Calculated properties

| Compound | Case | Functional | Remark | Shortest bond from adsorbate N to surface Ir [Å] | N-O bond length within the adsorbate [Å] |
|---|---|---|---|---|---|
| NO adsorbed on the (111) face of iridium with an existing adlayer of 3.1 acac/nm² | 1.61 nm² cell, acac: acetylacetonate | rev-vdW-DF2 | the layer has a lower arrangement that the search missed; the search may have missed a lower arrangement of the layer | 2.06 | 1.24 |